Task: estimate the r²SCAN result for Ti2Co5Cu (I4/mmm) (remark: doubtful: the cell and its end members may not have kept one structure).
Answer: ΔE_mix vs. Pm3̄m TiCu₃ and Pm3̄m TiCo₃ -19.55 meV/atom

Q: What does r²SCAN give for TiCoCu₂ intermetallic (P4/mmm) (remark: doubtful: the cell and its end members may not have kept one structure)?
A: The ΔE_mix vs. Pm3̄m TiCu₃ and Pm3̄m TiCo₃ is -20.15 meV/atom.

Task: estimate the MACE-MPA-0 (machine-learned potential) result for Ti2Co3Cu3 (Fmmm) (remark: doubtful: the cell and its end members may not have kept one structure).
Answer: ΔE_mix vs. Pm3̄m TiCu₃ and Pm3̄m TiCo₃ -76.15 meV/atom